Crystal, Theory, Remark, Result
crystalline Ti3Ir on amorphous HfO2 with 7 O/nm² between them, DFT-r2SCAN, a learned potential made the glass; this method failed its lab check, eWF 3.907 eV
Hf3Ta on amorphous HfO2, DFT-r2SCAN, a learned potential made the glass; this method failed a lab check: effective work function on HfO₂, eWF 3.525 eV
largely disordered LaRu on amorphous Al2O3 with 2 O/nm² between them, DFT-r2SCAN, a learned potential made the glass; this method failed its lab check, eWF 3.045 eV
crystalline Mo3Nb on amorphous HfO2 with 7 O/nm² between them, DFT-r2SCAN, a learned potential made the glass; this method failed its lab check, eWF 4.400 eV
"crystalline VWC2/ZrO2 gate stack, interfacial oxygen 4.5 nm⁻²", DFT-r2SCAN, a learned potential made the glass; this method failed its lab check, eWF 4.218 eV
"largely disordered Y/Al2O3 gate stack, interfacial oxygen 4.5 nm⁻²", DFT-r2SCAN, a learned potential made the glass; this method failed its lab check, eWF 3.253 eV
W3Lu/ZrO2 gate stack, DFT-r2SCAN, a learned potential made the glass; this method failed a lab check: effective work function on HfO₂, eWF 3.589 eV
MoNi/ZrO2 gate stack, DFT-r2SCAN, a learned potential made the glass; this method failed a lab check: effective work function on HfO₂, eWF 4.204 eV
Os3Co/SiO2 gate stack, DFT-r2SCAN, a learned potential made the glass, eWF 4.544 eV; work function Φ of the detached electrode 4.884 eV; unrelaxed work of separation 0.829 J/m^2
largely disordered ScTa on amorphous HfO2, DFT-r2SCAN, a learned potential made the glass; this method failed its lab check, eWF 3.533 eV
W/ZrO2 gate stack, DFT-r2SCAN, a learned potential made the glass; this method failed a lab check: effective work function on HfO₂, eWF 4.051 eV
Ba3Pt on amorphous ZrO2, DFT-r2SCAN, a learned potential made the glass; this method failed a lab check: effective work function on HfO₂, eWF 3.537 eV
"largely disordered LaTa/Al2O3 gate stack, interfacial oxygen 2 nm⁻²", DFT-r2SCAN, a learned potential made the glass; this method failed its lab check, eWF 3.405 eV
CoOs/Al2O3 gate stack, DFT-r2SCAN, a learned potential made the glass; this method failed a lab check: effective work function on HfO₂, eWF 4.632 eV
Lu3Ga/Al2O3 gate stack, DFT-r2SCAN, a learned potential made the glass; this method failed a lab check: effective work function on HfO₂, eWF 3.413 eV
"crystalline Ni3Ta/HfO2 gate stack, interfacial oxygen 4.5 nm⁻²", DFT-r2SCAN, a learned potential made the glass; this method failed its lab check, eWF 4.305 eV